First-principles data

Task: estimate the PET-MAD-S 1.6+D3(BJ) (machine-learned potential) result for MgCd₇S₄Te₂Se₂ (Pm).
Answer: bulk modulus B 52 GPa

Task: estimate the MEAM (force field) result for Mn₃Co (Pm-3m).
Answer: bulk modulus B 156 GPa

Task: estimate the MACE-MPA-0 (machine-learned potential) result for WMo₂Si₆ (C222).
Answer: bulk modulus B 283 GPa

Task: estimate the MACE-MPA-0 (machine-learned potential) result for Y₃InO₆ (Pc).
Answer: bulk modulus B 140 GPa

Task: estimate the PBE result for Sb₂STe₂ (C2/m).
Answer: bulk modulus B 14 GPa

Task: estimate the PET-OMAD-S (machine-learned potential) result for Ta3NbN4 (C2).
Answer: bulk modulus B 309 GPa

Task: estimate the MACE-MPA-0 (machine-learned potential) result for Ge7C (P-43m).
Answer: bulk modulus B 78 GPa

Q: What does PET-MAD-S 1.6 (machine-learned potential) give for HfTiV₄H₈ (I-4)?
A: The bulk modulus B is 153 GPa.

Q: What does PBE+D4 give for ordered HgTe₀.₅Se₀.₅ (P-4m2)?
A: The bulk modulus B is 43 GPa.

Q: What does PBEsol give for Hf₂Zr₂CN₃ (P-3m1)?
A: The bulk modulus B is 263 GPa.

Task: estimate the PBE result for InGa₂As₃ (I-4m2).
Answer: bulk modulus B 56 GPa

Task: estimate the PET-OMat-S (machine-learned potential) result for W₅Mo₂ (C2/m).
Answer: bulk modulus B 281 GPa

Task: estimate the PET-MAD-S 1.6 (machine-learned potential) result for ZrTiGe2Si2 (F222).
Answer: bulk modulus B 112 GPa

Task: estimate the MACE-MPA-0 (machine-learned potential) result for ordered Hf₀.₇₅Zr₀.₂₅N (Pmmm).
Answer: bulk modulus B 272 GPa

Task: estimate the PET-MAD-S 1.6 (machine-learned potential) result for Al₈As₃PBi₄ (R3m).
Answer: bulk modulus B 54 GPa

Task: estimate the SevenNet-0 (machine-learned potential) result for Sc₂Ga₂SiO₈ (C2/m).
Answer: bulk modulus B 149 GPa

Task: estimate the PBEsol result for LiGaGe (F-43m).
Answer: bulk modulus B 54 GPa

Q: What does PET-MAD-S 1.6 (machine-learned potential) give for ZnSn₃Te₄ (Pm-3m)?
A: The bulk modulus B is 41 GPa.

Task: estimate the PET-OMAD-S (machine-learned potential) result for Hf₆ZrInN₈ (Fm-3m).
Answer: bulk modulus B 257 GPa

Q: What does SevenNet-0 (machine-learned potential) give for Al3In3SbAs4P (Cm)?
A: The bulk modulus B is 54 GPa.

Task: estimate the PBEsol result for Si₂GeC (I2₁2₁2₁).
Answer: bulk modulus B 129 GPa

Task: estimate the PET-OMat-S (machine-learned potential) result for WSiC2 (R3m).
Answer: bulk modulus B 218 GPa

Q: What does MACE-MPA-0 (machine-learned potential) give for Al₄AsPSb₂ (Cm)?
A: The bulk modulus B is 65 GPa.

Q: What does MACE-MPA-0+D3(BJ) (machine-learned potential) give for ordered Mg₀.₈Zn₀.₂O (C2/m)?
A: The bulk modulus B is 162 GPa.